Compound, Symmetry, Case, Method, Remark, Isotropic ¹³⁷Ba hyperfine coupling a [MHz], Anisotropic ¹³⁷Ba hyperfine parameter b (A∥ = a + 2b) [MHz]
monoclinic HfO2, P21/c, "Ba on Hf's site next to C on O's site, charge +1, spin 1/2, on the O site with 3 Hf at a mean 2.08 Å, about C1 symmetry, nucleus: Ba with 8 O at 2.37 to 3.33 Å, part of the defect, 3.08 Å from the atom with the most spin", DD-PBE0 on HSE06 geometries, this charge is never the stable one; the isotropic part lacks core polarization, 11.9, 5.97